Computed values

## Al(acac)I* → AlI* + acac* on the Al/Sc-terminated Al3Sc(111) surface, acac: acetylacetonate
rev-vdW-DF2 results
remark: DFT didn't follow the whole path
Al-C distance in the transition state (breaking bond): 3.34 Å
magnitude of the transition state's imaginary frequency (rigid slab): 41 cm-1
net Bader charge on the adsorbate in the transition state: -1.84 e
zero-point correction to the forward barrier: -0.05 eV

## reaction Rh(C2H4)2Cp(g) + Al(N(CH3)2)3(g) → RhAl(s) + CpH(g) + 2 CH3NCH2(g) + 2 C2H4(g) + HCN(g) + H2(g) + CH4(g)
rev-vdW-DF2 results
remark: this method missed its lab check, putting depositions too far uphill
electronic reaction energy: 2.62 eV
reaction free energy with each gas at 1 bar (200 °C): -2.36 eV
reaction free energy with each gas at 1 bar (300 °C): -3.26 eV
reaction free energy with each gas at 1 bar (400 °C): -4.16 eV

## dissociation of ZrClI⁻ into ZrI⁻ and Cl in the gas phase
ωB97M-V//ωB97X-D3(BJ) results
remark: not checked against measurements; a ground state's spin is unsure
dissociation energy at 0 K: 5.73 eV

## Be/O co-substituted wurtzite GaN (2.08% of cation sites Be, 2.08% of anion sites O), zero stress, one Ga47BeN47O special quasirandom structure (SQS)
hybrid DFT (HSE06) results
remark: the same calculation in r2SCAN+rVV10 missed its lab check
optical permittivity perpendicular to c: 5.03
optical permittivity along c: 5.16

## hybrid organosilica glass (SiCOH) with CH2 substituted for one in four bridging oxygens (simulation cell Si32C16O48H32), reaction Si-C + H2 → Si-H + H-C of one molecule with one Si-C bond, representative scissile bond of 1.88 Å, attacked Si center bearing 2 O and 2 C, departing C bearing 2 H and 2 Si, angled 107°, 108° and 118° from that bond
transition-state theory on r²SCAN+rVV10 results
remark: not checked against measurements; the glass is a bond-switching model; other bonds change too; may be several orders of magnitude too high; no tunnelling or back reaction
log10 of the rate constant in s⁻¹ (once the molecule is beside the bond, 25 °C): -41.8
log10 of the rate per bond in s⁻¹ (in equilibrium with the gas at 1 bar, 25 °C): -43.9

## gaseous tBuSH, name: tert-butanethiol
ωB97M-V without VV10//ωB97X-D3(BJ) results
dipole moment: 1.62 D

## aminated monoclinic HfO2(001), with 3.8 bridging NH2 and 3.8 bridging OH per nm², surface Hf atom (bonded to 6 O and N; 1.6 Å below the surface's top heavy atom; one of 4 alike)
HSE06 ΔSCF on r²SCAN+rVV10 geometries results
remark: its lab check passed, but had no case like this; the surface is metastable, as it has a lower form; its calibration, in a metal, may not carry over; less sure for a transition metal in a compound
core-level Hf 4f7/2 binding energy (from the vacuum level, calibrated to one measured line): 20.78 eV

## N(CH3)2 on the Al-terminated (001) surface of θ-phase CuAl2
rev-vdW-DF2 results
remark: this method missed its lab check
formation energy (against CH4(g), NH3(g) and H2(g)): 0.85 eV

## initially bare α-quartz SiO2(0001), closed by siloxane bridges, after replacing 7.0 O per nm² by 2 Cl each, reaction O(surface) + Cl2(g) → 2 Cl(surface) + 1/2 O2(g), 1.44 nm² cell
HSE06//r²SCAN+rVV10 results
remark: not checked against measurements; a rebuilt layer, which a real surface needn't reach
mean reaction energy (from zero up to this coverage): 0.95 eV

## uncovered (110) face of tungsten, C atom (in C8H23N4Ti; bonded to 3 H and N; one of 6 alike) of reacted Ti(NMe2)4 (split into C8H23N4Ti (on W) and H (on W)), surface coverage 0.88 nm⁻²
PBEsol ΔSCF on r²SCAN+rVV10 geometries results
remark: its lab check passed, but had no case like this; other products may be lower; the hole is probably overscreened in this small cell; a charge-transfer final state, so the main line may lie higher
core-level C 1s binding energy (from the Fermi level, calibrated to one measured line): 286.37 eV

## Ni_6 on fully CH3-terminated Si(111) (one CH3 on each top Si atom), lowest-energy geometry found, no chemical reaction with the support
r²SCAN+rVV10 results
remark: this method missed its lab check; may include a change of the surface itself; an atom lies within the surface; a larger cell may hold a lower, longer shape; rests on an intact structure that is metastable against reacting with the surface; the flat form isn't level
energy per atom relative to the bulk metal: 0.99 eV
binding energy per atom against free atoms (positive if bound): 3.86 eV
energy to split into adsorbed clusters of 4 and 2 atoms: 0.74 eV
energy to split into adsorbed clusters of 3 and 3 atoms: -2.00 eV

## corundum (Al2O3), point defect Rh_Al, total magnetic moment 1 μB for q = +1 and 0 μB for q = 0
DD-r²SCAN + one-dimensional multiphonon theory with HSE06 coupling results
remark: depends on where the coupling is taken; such values missed their lab check badly, and real capture can be far faster
direct multiphonon capture cross-section at 300 K (hole capture at charge 0): 1.5e-19 cm²

## chlorine-on-oxygen substitutional defect in InGaZnO4 (amorphous, low density, 5.53 g/cm³), mean of the values at the individual sites
DFT (r2SCAN) results
remark: a learned potential made the glass; not checked against measurements; some of its traps are shallow in r2SCAN, and may ionise in a larger cell
transition level below conduction band (+1/-1): -0.56 eV

## gas-phase reaction Sb(OiPr)3 → Sb(OH)(OiPr)2 + propene
transition-state theory on r²SCAN-D4//PBE0-D3(BJ) results
remark: not checked against measurements
log10 of the high-pressure rate constant in s⁻¹ (200 °C): -11.1
log10 of the high-pressure rate constant in s⁻¹ (300 °C): -6.7
log10 of the high-pressure rate constant in s⁻¹ (400 °C): -3.7

## gas-phase EI fragmentation BCl(OH)2 + e⁻ → [B(OH)2]⁺ + Cl + 2e⁻
CCSD(T)//ωB97X-D3(BJ) results
remark: not checked against measurements
thermochemical threshold energy at 0 K: 12.00 eV

## elementary step CH3CH2CH2C* + * → CH3CH2CHC* + H* on Ru(10-11)
harmonic transition-state theory on RPBE//rev-vdW-DF2 results
log10 of the forward rate constant in s⁻¹ (200 °C): 8.4
log10 of the forward rate constant in s⁻¹ (300 °C): 9.3
log10 of the forward rate constant in s⁻¹ (400 °C): 9.9
log10 of the backward rate constant in s⁻¹ (300 °C, per site at unit coverages): 8.2

## bixbyite In2O3, point defect Sn_In, In position of site symmetry S6, defect charge +1, electron-phonon scattering not included
PBEsol (partly with r²SCAN force constants) + T-matrix and Boltzmann transport results
remark: the same calculation in r2SCAN missed its lab check on dopants that give free carriers; the defect's scattering is probably a little low
threshold defect concentration (lowering the lattice thermal conductivity at 300 K by 10%): 9.8e+20 cm⁻³

## clean RuAl(110) slab, Cl atom (bonded to Sn, and to Ru of the surface; Cl-Sn 2.78 Å, Cl-surface Ru 2.40 Å) of intact adsorbed SnCl4, surface coverage 1.00 nm⁻²
r²SCAN+rVV10 results
remark: partly dissociated, with a bond stretched by over 18%; at best metastable, as a reacted form is lower
height above the adsorbate-free surface's top heavy atom: 2.5 Å

## fragmentation Ta(CH3)(NH3)Cl2(a) → Ta(NH3)Cl2(a) + CH3(a) on (10-11)-oriented ε-TaN with nitrogen termination
optB88-vdW//rev-vdW-DF2 results
remark: the same calculation in rev-vdW-DF2 missed its lab check
activation barrier from the adsorbed reactant: 0.38 eV

## AlN(10-10), with one NH2 on each top Al and one H on each top N, reaction N-AlCl2* + NH3 → N-AlCl(NH2)* + HCl (co-reactant's ligand exchange; following N-H* + AlCl3 → N-AlCl2* + HCl; the grafted Al is bonded to one N and two NH2 of the surface), 0.93 nm² cell
transition-state theory on r²SCAN+rVV10 results
remark: this method missed its lab check on barriers; a higher saddle may lie on the way; the products lie above the transition state
log10 of the rate constant of crossing the barrier in s⁻¹ (from the adsorbed state, 300 °C): 4.0
log10 of the rate constant of crossing the barrier in s⁻¹ (from the adsorbed state, 400 °C): 5.2

## the gas-phase dissociative ionization e⁻ + SnCl2(NHMe2) → SnCl(NHMe2) + Cl⁺ + 2 e⁻
PBE0-D3(BJ)//ωB97X-D3(BJ) results
remark: not checked against measurements
thermochemical threshold energy at 0 K: 17.11 eV

## gaseous SiCpF2, name: (cyclopentadienyl)difluorosilicon
PBE0-D3(BJ)//ωB97X-D3(BJ) results
remark: not checked against measurements
vertical ionization energy: 8.85 eV
adiabatic ionization energy (the cation is rearranged): 6.65 eV
vertical electron affinity: 1.13 eV
adiabatic electron affinity (the anion is rearranged): 2.12 eV
anion vertical detachment energy (the anion is rearranged): 2.89 eV

## step in which adsorbed H2O and adsorbed I react to give adsorbed HI and adsorbed OH on Co(0001)
harmonic transition-state theory on RPBE//rev-vdW-DF2 results
log10 of the forward rate constant in s⁻¹ (200 °C, per site at unit coverages): -5.5
log10 of the forward rate constant in s⁻¹ (300 °C, per site at unit coverages): -2.5
log10 of the forward rate constant in s⁻¹ (400 °C, per site at unit coverages): -0.3
log10 of the backward rate constant in s⁻¹ (300 °C, per site at unit coverages): 11.2

## perovskite LaScO3, (110) film at 0% biaxial strain, space group P-1, pseudocubic axes a ≤ b
DFT (PBEsol) results
remark: the same calculation in PBEsol on the r2SCAN+rVV10 structure missed its lab check
optical permittivity along a: 4.97
optical permittivity along b: 5.14
optical permittivity along c: 5.14